Computed values

Q: What does HSE give for La5AuSe8 [I-4]?
A: The calculated least direct gap is 2.11 eV, the calculated band gap with spin-orbit coupling is 1.47 eV and the calculated least direct gap with spin-orbit coupling is 2.05 eV.

Task: estimate the r²SCAN result for Ba2CuAu3 [Fmmm].
Answer: unscreened plasma energy of free electrons 3.89 eV, least unscreened plasma energy over polarisations 3.17 eV, lowest plasmon 7.37 eV, plasmonic quality −ε1/ε2 at 633 nm 0.21, sunlight absorbed by an opaque piece 51 % and daylight through a 10 nm film 40 %